First-principles data

Sc4FeSe [Pnma] | r2SCAN | volume 20.4 A^3/atom